compound & space group & case & theory & remark & formation energy [eV/atom] \\
\hline
rhombohedral NaTiNBr & R3m, rhombohedral & - & LAK & doubtful: it includes the strain energy of another functional's geometry & -1.20 \\
monoclinic SrHfCd4Sb4 & P2/m, monoclinic & - & PBE & doubtful: it includes the strain energy of another functional's geometry & -0.20 \\
Mn2Fe2Co & C2/m & - & PBEsol & - & 0.09 \\
cubic Cu8O2SeS & F-43m, cubic & - & MACE-MPA-0 (machine-learned potential) & - & -0.22 \\
Janus SnSSe & P3m1, trigonal & - & r²SCAN+rVV10 & doubtful: it includes the strain energy of another functional's geometry & -0.51 \\
TlGaSSe & P3m1 & sheet, 1 layer & PBE+D3(BJ) & - & -0.28 \\
Li6VBr7Cl & I4mm & - & rSCAN & doubtful: it includes the strain energy of another functional's geometry & -1.78 \\
hexagonal PtTe & P6_3/mmc, hexagonal & - & PBE & doubtful: it includes the strain energy of another functional's geometry & -0.19 \\
trigonal Li6Ta2NbO6 & P-31m, trigonal & - & PBEsol & - & -1.75 \\
monoclinic Ta2WMo2 & C2/m, monoclinic & - & PBEsol & - & -0.10 \\
monoclinic Ru3IrO8 & P2/m, monoclinic & - & r2SCAN & - & -1.16 \\
monoclinic ZrSnSe4 & P2/m, monoclinic & ultrathin sheet, number of layers: 1 & r²SCAN+D3(BJ)+SOC & doubtful: it includes the strain energy of another functional's geometry & -0.86 \\
monoclinic NbSnS2Se2 & Pm, monoclinic & - & MACE-MPA-0 (machine-learned potential) & doubtful: it includes the strain energy of another functional's geometry & -0.57 \\
tetragonal Ba2HfRuO6 & P4/mmm, tetragonal & - & PBEsol & not the ground state; doubtful & -2.70 \\
HfSnS2Se2 & Pm & sheet, 1 layer & LDA & - & -0.87 \\
As3P & Cm & - & LDA & doubtful: it includes the strain energy of another functional's geometry & 0.07 \\